Simulation summary

compound & symmetry & system & measured & functional & remark & result \\
\hline
CaBaF$_2$Br$_2$ & #160 & - & - & PBE & - & harmonic mean of the directional hole effective masses 1.847 m_0 \\
Pb$_2$NaO$_6$I & #225 & - & - & PBE & doubtful & harmonic mean of the directional hole effective masses 2.003 m_0 \\
GeSnO2 & P4mm & - & - & rev-vdW-DF2 & - & harmonic mean of the directional hole effective masses 1.133 m_0 \\
AlInScN$_3$ & #12 & - & - & PBE & doubtful & harmonic mean of the directional hole effective masses 0.540 m_0 \\
AlBN2 & P-6m2 & - & - & PBE+D3 & doubtful & harmonic mean of the directional hole effective masses 1.943 m_0 \\
GeSi$_2$O$_6$ & #5 & +3% biaxial strain in the (001) plane & - & PBE & doubtful & harmonic mean of the directional hole effective masses 3.594 m_0 \\
ZrGeO$_4$ & #125 & - & - & PBE & doubtful & harmonic mean of the directional hole effective masses 2.201 m_0 \\
TiHfO$_4$ & #109 & at 15 GPa & - & LDA & - & harmonic mean of the directional hole effective masses 1.874 m_0 \\
Hf$_2$CaSrO$_6$ & #44 & - & - & PBE+U & doubtful & harmonic mean of the directional hole effective masses 2.148 m_0 \\
VTa$_3$O$_{10}$ & #6 & -1.5% biaxial strain in the (001) plane & - & r2SCAN & - & harmonic mean of the directional hole effective masses 2.485 m_0; strain energy 6.486 meV atom⁻¹; mean biaxial stress (tension positive) -5.459 GPa \\
Zn6SSe4Te & P3m1 & - & - & PBE & - & harmonic mean of the directional hole effective masses 0.265 m_0; Hill-averaged shear modulus G$_H$ 26.23 GPa; E$_{Hill}$ 67.88 GPa; single-crystal elastic constant C11 91.58 GPa; single-crystal elastic constant C12 39.93 GPa \\
2H-SiC & P63mc & - & SiC (6H, P63mc): hole mass = 1 m_e & WC & - & harmonic mean of the directional hole effective masses 0.722 m_0 \\